Simulation summary

With r2SCAN+U, we obtain for FeCl3 (space group C2/m) a density of 2.15 g/cm³ and an energy above competing phases of 77 meV/atom. When FeCl3 (hexagonal, R-3) is measured, the density is 2.9 g/cm³ (298 K).

With r2SCAN+rVV10, we obtain for FeLiCs2O4 (space group I-4) a density of 4.67 g/cm³, an energy above competing phases of 66 meV/atom and a cohesive energy of 4.12 eV/atom.

Calculations on LaCuOS (space group P4/nmm) with PBE yield a density of 6.08 g/cm³, an energy above competing phases of -12 meV/atom and a cohesive energy of 5.53 eV/atom. When it is measured, the density is 6.14 g/cm³ (measured density).

With r2SCAN+U, we obtain for AlGaMnO4 (space group Imma) a density of 5.00 g/cm³ and an energy above competing phases of 81 meV/atom.

With r2SCAN+U, we obtain for AlFeMnO4 (space group Imma) a largest atomic moment of 4.14 μB, a magnetisation of 0.00 T and a lead of parallel spins over the best other order of -50 meV per magnetic atom.

Calculations on CuKAsO4 (space group Cc) with r²SCAN yield a magnetic moment of 0.1 μB per atom.

With r2SCAN+U, we obtain for BaVP2O8 (space group C2/m) a formation energy of -2.8 eV per atom.

With HSE06, we obtain for ScLiCs2F6 (space group Fm-3m) a theoretical band gap of 9.2 eV.

Calculations on TcMn2RbN4 (space group I-42m) with r2SCAN+rVV10 yield a spin polarisation of a current along its best direction of 0.0 %, a largest altermagnetic splitting of 0.00 eV, a mean altermagnetic splitting of 0.000 eV and a lead of the best altermagnetic order over the best other of -4.2 meV per magnetic atom.

Calculations on PbLiBrF2 (space group P4mm) with r2SCAN+rVV10 yield a density of 5.78 g/cm³, an energy above competing phases of 92 meV/atom and a cohesive energy of 3.91 eV/atom.

Calculations on Fe2TmSi2 (space group I4/mmm) with PBE yield a density of 7.64 g/cm³, an energy above competing phases of -57 meV/atom and a states at Fermi level of 0.90 per eV per atom.

Calculations on BaB2S4 (space group Cc) with r²SCAN yield a theoretical band gap of 3.0 eV.